m-HfO2, Y incorporated on the Hf sublattice next to Si incorporated on the Hf sublattice (YHf–SiHf), charge state -1 by r²SCAN (remark: such values missed their lab check) => initial-state shift in O 1s core-electron binding energy (ΔCEBE) from its perfect-crystal value, for a single atom 2.9 Å from the defect center -0.91 eV, initial-state shift in O 1s core-electron binding energy (ΔCEBE) from its perfect-crystal value, for a single atom 3.1 Å from the defect center -0.68 eV, initial-state shift in O 1s core-electron binding energy (ΔCEBE) from its perfect-crystal value, for a single atom 3.3 Å from the defect center -0.43 eV, initial-state shift in O 1s core-electron binding energy (ΔCEBE) from its perfect-crystal value, for a single atom 3.5 Å from the defect center 0.42 eV, initial-state shift in O 1s core-electron binding energy (ΔCEBE) from its perfect-crystal value, for a single atom 3.8 Å from the defect center -0.36 eV, initial-state shift in O 1s core-electron binding energy (ΔCEBE) from its perfect-crystal value, for a single atom 4.1 Å from the defect center -0.81 eV